| crystal | case | theory | result |
|---|---|---|---|
| gaseous Cu(EtCp) | - | PBE0-D3(BJ) | shortest Cu-C bond length (center to ligand) 2.148 angstrom; d_max(Cu-C), center to ligand 2.164 angstrom; IAO atomic charge at the Cu centre 0.89 e; QTAIM charge on the central Cu 0.54 e |
| gaseous CuCp(OH2) | name: aqua(cyclopentadienyl)copper | ωB97X-D3(BJ) | smallest copper–carbon internuclear separation (central atom to ligand) 2.210 angstrom; longest Cu–C distance from the central atom to a ligand 2.224 angstrom; distance between the copper and oxygen atoms 2.026 angstrom; θ(Cp-Cu-O) 178 degrees |